Simulation summary

crystal	symmetry	theory	remark	alloy formation enthalpy from the Fm-3m parent compounds TaC and VC [meV/atom]
TaV2C3	Immm	GGA-PBEsol	doubtful: it includes the strain energy of another functional's geometry	41.23